DFT results

r2SCAN run on beta-Ta₃Ge, calculated at 600 K finished: frequency below which heat is carried in 100 nm grains (50%) = 58 cm-1, frequency below which heat is carried in 100 nm grains (90%) = 110 cm-1
r2SCAN+SOC run on CdCs₃Cl₅ (space group No. 140), holes (remark: The holes are so heavy that they may hop rather than move in bands, which the calculation assumes) finished: Seebeck coefficient at 600 K (doping 1e+18 per cm³) = 786 μV/K, Seebeck coefficient at 600 K (doping 1e+19 per cm³) = 587 μV/K, Seebeck coefficient at 600 K (doping 1e+20 per cm³) = 388 μV/K, Seebeck coefficient at 600 K (doping 1e+21 per cm³) = 184 μV/K
HSE06+SOC run on oldhamite (calcium sulphide), electrons finished: highest power factor over relaxation time (300 K) = 11 ×10¹⁰ W/(m K² s), highest power factor over relaxation time (600 K) = 29 ×10¹⁰ W/(m K² s), highest power factor over relaxation time (900 K) = 53 ×10¹⁰ W/(m K² s)
r2SCAN+rVV10 run on MgSb₂Se₄ (space group No. 12) finished: energy above hull = 9 meV/atom, cohesive energy = 3.22 eV/atom, density = 4.88 g/cm³, formation energy with spin-orbit coupling = -0.611 eV/atom
r2SCAN+SOC run on Al₂BiS₄ (space group No. 126), electrons finished: Seebeck coefficient at 900 K (doping 1e+18 per cm³) = -703 μV/K, Seebeck coefficient at 900 K (doping 1e+19 per cm³) = -504 μV/K, Seebeck coefficient at 900 K (doping 1e+20 per cm³) = -305 μV/K, Seebeck coefficient at 900 K (doping 1e+21 per cm³) = -95 μV/K
r2SCAN+SOC run on PbO₂ (lead(IV) oxide) (space group No. 62) (remark: The undoped crystal's own electrons and holes change the coefficient by 10 μV/K or more up to 10²¹ per cm³ at 300 K, up to 10²¹ at 600 K and up to 10²¹ at 900 K, and the second set's often at heavier doping and lower temperature too. Those values, of which some even have their sign reversed, hang on the overlap, and on giving electrons and holes the same relaxation time. r2SCAN can close a real gap. HSE06 gives these bands a gap of 0.50 eV) finished: undoped Seebeck coefficient (c, 300 K) = -47 μV/K, undoped Seebeck coefficient (c, 600 K) = -61 μV/K, undoped Seebeck coefficient (c, 900 K) = -65 μV/K
r2SCAN run on LuYO₄ (space group No. 8), calculated at 300 K finished: lattice thermal conductivity (a) = 18 W/(m K), lattice thermal conductivity (b) = 17 W/(m K), lattice thermal conductivity (c) = 12 W/(m K)
HSE06+SOC run on As2Se2S (space group C2/m), holes finished: Seebeck coefficient at 600 K (doping 1e+18 per cm³) = 634 μV/K, Seebeck coefficient at 600 K (doping 1e+19 per cm³) = 436 μV/K, Seebeck coefficient at 600 K (doping 1e+20 per cm³) = 247 μV/K, Seebeck coefficient at 600 K (doping 1e+21 per cm³) = 90 μV/K
r2SCAN run on AgRbO (space group No. 139) finished: highest phonon frequency = 542 cm-1, highest longitudinal phonon frequency at gamma = 542 cm-1, mean phonon frequency = 187 cm-1, Debye temperature of the mean phonon frequency = 359 K, widest phonon gap = 155 cm-1, zero point energy = 34.8 meV/atom
r2SCAN run on Rb2Pd3S4 (space group Fddd) (remark: without LO-TO splitting) finished: highest zone-center phonon = 356 cm-1
r2SCAN run on MgTeO₄ (space group No. 13) finished: rms displacement at 298 K (O, a) = 0.075 Å, rms displacement at 298 K (O, b) = 0.073 Å, rms displacement at 298 K (O, c) = 0.070 Å
r2SCAN+U run on MoNbO₄ (space group No. 65) finished: energy above hull = 13 meV/atom, density = 5.85 g/cm³